Computed values

According to r2SCAN+rVV10, Sn₂NpGaBr₈ in P2/m has a volume of 34.7 Å³/atom. According to r2SCAN+U shifted to the HSE06 gap, UInK₂Br₆ in C2/m has a refractive index at long wavelengths of 1.81, an electronic permittivity of 3.29, a refractive index at 589 nm of 1.89, a birefringence at long wavelengths of 0.015, a birefringence at 589 nm of 0.014 and a Abbe number of 12.